Computed values

## a-InZnO (In:Zn = 5:1), O atom (bonded to 4 In; 3.62 Å from the defect) at interstitial H (charge -1; as a hydroxyl; nearest metals Zn at 2.5 Å, Zn at 2.7 Å, In at 2.8 Å, In at 2.8 Å and In at 2.9 Å)
HSE06 on r2SCAN geometries results
remark: such values missed their lab check; a learned potential made the glass; it may ionize in a larger cell; metals trap two of the electrons, and in HSE06 such forms are almost never as stable as charge +1
¹⁷O QCC (C_Q): -1.73 MHz